PBEsol run on LuCsC2O6 [No. 15] finished: Debye temperature (elastic) = 298.4 K
MACE-MPA-0 (machine-learned potential) run on In5P3Sb2 [Cm] finished: Debye temperature (elastic) = 220.7 K
PBEsol run on ordered Sn0.375Ge0.375Si0.25 [No. 25] (remark: doubtful) finished: Debye temperature (elastic) = 291.1 K
GFN1-xTB (tight binding) run on PbSi5N8 [No. 6] finished: Debye temperature (elastic) = 542.4 K